Calculated properties

With DFT-HSE06, we obtain for CdNa2S2Se2Sn [C2] (remark: doubtful: it includes the strain energy of another functional's geometry) an energy of mixing from Na2CdSnS4 and Na2CdSnSe4 in the I-4 structure of 3.121 meV/atom.